We ran r2SCAN on B on Al's site next to Li on Al's site in wurtzite AlN in P63mc (charge -2, C1 symmetry, local vibrational mode: the only one, mainly a stretch of N-B) (remark: may lie within the host's longitudinal optical band) and found that its harmonic wavenumber is 915 cm-1 and its harmonic wavenumber (¹⁰B in place of ¹¹B at the defect's B) is 933 cm-1.
We ran r2SCAN on Y on Ca's site next to a vacancy of F in CaF2 in Fm-3m (charge 0, atom: Y with 7 F at 2.29 to 2.50 Å, part of the defect) and found that its Bader charge of Y (ground state) is 1.33 e.
When the alternating A- and B-type close-packed steps on the (0001) surface of cobalt in No. 194 (average over 9-fold coordinated Co atoms (neighbors within 2.92 Å) and both alternating single-layer steps on the unreconstructed stepped (0 1 -1 10) surface with 10.6 Å wide terraces) is calculated with PBEsol, the outward displacement from the bulk site (normal to the vicinal surface) is -0.04 Å, the mean change in its bond lengths from the bulk is -0.9 %, the centre of its occupied d states (relative to the Fermi level) is -2.04 eV and the atomic magnetic moment is 1.69 μB.
When an ordered monolayer of the alkyne C20H38 (R-C≡CH → RCC* + ½ H2, R = octadecyl) on bare Ni(111) surface is calculated with rev-vdW-DF2 (remark: this kind of calculation missed its lab check), the packing density with the lowest energy per molecule (out of 3.85, 4.81 and 5.5) is 3.85 molecules/nm².